Calculated properties

1. quartz (SiO2) [P3_221], Zr_Si-Mg_Si complex: HSE06 (remark: Mg_Si–Zr_Si(0) has rearranged away from the named sites; the host may rearrange around Mg_Si–Zr_Si(0)) net spin moment (charge 0) 0 μB
2. m-HfO2, H_i-Zr_Hf complex: HSE06 net spin moment (charge +1) 0 μB, net spin moment (charge -1) 0 μB
3. α-Al2O3, O_i-F_O complex: HSE06 (remark: F_O–O_i(-1) has rearranged away from the named sites) net spin moment (charge -1) 0 μB
4. zinc-blende SiGe [F-43m], P_Si-As_Si complex, an ordered alloy: HSE06 (remark: As_Si–P_Si(+1) can rearrange into a lower defect; As_Si–P_Si can rearrange into a lower defect) net spin moment (charge +1) 1 μB
5. 4H-SiC, O_C-As_Si complex: HSE06 net spin moment (charge +3) 0 μB, net spin moment (charge +2) 1 μB, net spin moment (charge +1) 0 μB
6. beta-Si3N4 [P6_3/m], Hf_Si-C_Si complex: HSE06 (remark: some electrons of C_Si–Hf_Si(-4) may be the host's own; C_Si–Hf_Si(-4) may not be converged) net spin moment (charge -4) 0 μB
7. Si, Ni_i-Sn_Si complex: HSE06 net spin moment (charge +1) 1 μB
8. hexagonal BN, V_B-C_N complex: HSE06 (remark: C_N–v_B(+2) can rearrange into a lower defect; C_N–v_B can rearrange into a lower defect) net spin moment (charge +2) 0 μB
9. ZrHfO4 [Pc], Ta_Hf-La_Hf complex, an ordered alloy: HSE06 (remark: some electrons of La_Hf–Ta_Hf(-5) may be the host's own; La_Hf–Ta_Hf(-5) may not be converged) net spin moment (charge -5) 1 μB
10. GaN, In_Ga-In_Ga complex: HSE06 net spin moment (charge 0) 0 μB
11. CuAu-I ordered InGaAs2 [P-4m2], As vacancy, an ordered alloy: HSE06 net spin moment (charge +1) 0 μB
12. tetragonal rutile SnO2, V_Sn-F_O complex: HSE06 (remark: the host may rearrange around F_O–v_Sn(0); F_O–v_Sn can rearrange into a lower defect) net spin moment (charge 0) 1 μB